Calculated properties

At the r²SCAN+rVV10 with HSE06 band edges level, Pm-3m KZnF3(110) on F-43m GaAs(110) shows a valence band offset E_v(KZnF₃) − E_v(GaAs) of -5.03 eV and a conduction band offset E_c(KZnF₃) − E_c(GaAs) of 0.0399 eV.
At the r²SCAN+rVV10 with HSE06 band edges level, C2/m HgCdO2(100) on P-3m1 SnSe2(0001) shows a valence band offset E_v(HgCdO₂) − E_v(SnSe₂) of 0.00944 eV and a conduction band offset E_c(HgCdO₂) − E_c(SnSe₂) of 0.591 eV.
According to r²SCAN+rVV10 with HSE06 band edges, the MgCl₂ (0001) [P3̄m1]/InSe (0001) [P6₃/mmc] interface, fit 2 has a valence band offset E_v(MgCl₂) − E_v(InSe) of -3.28 eV and a conduction band offset E_c(MgCl₂) − E_c(InSe) of 2.60 eV.
At the r²SCAN+rVV10 with HSE06 band edges level, R-3m GeSb2Te4(0001) on R-3m RbSmS2(0001) (remark: 4f levels left out) shows a valence band offset E_v(GeSb₂Te₄) − E_v(RbSmS₂) of -0.243 eV and a conduction band offset E_c(GeSb₂Te₄) − E_c(RbSmS₂) of -3.11 eV.
At the r²SCAN+rVV10 with HSE06 band edges level, R-3m Sb2Te3(0001) on P-62m CaP(10-10) shows a valence band offset E_v(Sb₂Te₃) − E_v(CaP) of -0.208 eV and a conduction band offset E_c(Sb₂Te₃) − E_c(CaP) of -1.02 eV.
According to r²SCAN+rVV10 with HSE06 band edges, the RuAl₂ (101) [Fddd]/TlAgTe (100) [Pnma] interface has a valence band offset E_v(RuAl₂) − E_v(TlAgTe) of 0.925 eV and a conduction band offset E_c(RuAl₂) − E_c(TlAgTe) of 0.639 eV.
According to r²SCAN+rVV10 with HSE06 band edges, the BaTiO₃ (100) [Amm2]/SrZrO₃ (100) [Pm3̄m] interface has a valence band offset E_v(BaTiO₃) − E_v(SrZrO₃) of 0.0139 eV and a conduction band offset E_c(BaTiO₃) − E_c(SrZrO₃) of -1.32 eV.
At the r²SCAN+rVV10 with HSE06 band edges level, I4/mmm K2MgH4(001) on I-4 Cu2ZnSnS4(100) shows a valence band offset E_v(K₂MgH₄) − E_v(Cu₂ZnSnS₄) of -1.04 eV and a conduction band offset E_c(K₂MgH₄) − E_c(Cu₂ZnSnS₄) of 2.24 eV.
At the r²SCAN+rVV10 with HSE06 band edges level, the MgGeP₂ (001) [I4̄2d]/SnO (001) [P4/nmm] interface shows a valence band offset E_v(MgGeP₂) − E_v(SnO) of -0.841 eV and a conduction band offset E_c(MgGeP₂) − E_c(SnO) of 1.00 eV.
According to r²SCAN+rVV10 with HSE06 band edges, the Zr₃GeO₈ (103) [I4̄2m]/RuAl₂ (111) [Fddd] interface has a valence band offset E_v(Zr₃GeO₈) − E_v(RuAl₂) of -4.69 eV and a conduction band offset E_c(Zr₃GeO₈) − E_c(RuAl₂) of 0.433 eV.
According to r²SCAN+rVV10 with HSE06 band edges, Pcca BiGaO3(001) on P4/nmm SnO(001) has a valence band offset E_v(BiGaO₃) − E_v(SnO) of -2.36 eV and a conduction band offset E_c(BiGaO₃) − E_c(SnO) of 0.342 eV.
According to r²SCAN+rVV10 with HSE06 band edges, the ZnS (110) [F4̄3m]/BaZnOS (110) [Cmcm] interface, fit 2 has a valence band offset E_v(ZnS) − E_v(BaZnOS) of -0.281 eV and a conduction band offset E_c(ZnS) − E_c(BaZnOS) of -0.255 eV.